compound & space group & system & functional & result & experiment \\
\hline
SrCa5O6 (strontium calcium oxide) & C2/m, No. 12 & -0.5% (001) biaxial strain & SevenNet-0 (machine-learned potential) & strain energy per atom 0.477 meV atom⁻¹; mean in-plane stress (negative in compression) -1.043 GPa & - \\
bixbyite In2O3 & - & - & HSE06 & computed band gap Eg 2.6 eV & band gap = 2.9 eV (cubic bixbyite, indirect) \\